First-principles data

HSE06@PBE predicts that the (010) surface of Al3PAs2 in Imm2 (6.0 Å film) has a computed band gap of 1.1 eV. HSE06@PBE gives Ba2PbHfO6 in Fm-3m a computed band gap of 4.1 eV.